{"compound": "zincite (zinc monoxide)", "system": "Va_Zn center, charge -1, spin 1/2, about Cs symmetry, nucleus: Zn with 4 O at 1.96 to 1.98 Å, 3.56 Å from the atom with the most spin", "method": "r2SCAN on HSE06 geometries", "remark": "the isotropic part lacks core polarization", "isotropic ⁶⁷Zn hyperfine coupling a [MHz]": -3.44, "axial ⁶⁷Zn hyperfine coupling b (A∥ = a + 2b) [MHz]": -0.35}
{"compound": "indium gallium zinc oxide (InGaZnO4)", "space_group": "No. 10", "system": "Va_Zn center, Ga and Zn ordered in rows, charge -1, spin 1/2, about Cs symmetry, nucleus: Zn with 4 O at 1.96 to 2.02 Å, 4.39 Å from the atom with the most spin", "method": "HSE", "remark": "this charge is never the stable one; the isotropic part lacks core polarization", "isotropic ⁶⁷Zn hyperfine coupling a [MHz]": -2.39, "axial ⁶⁷Zn hyperfine coupling b (A∥ = a + 2b) [MHz]": 0.34}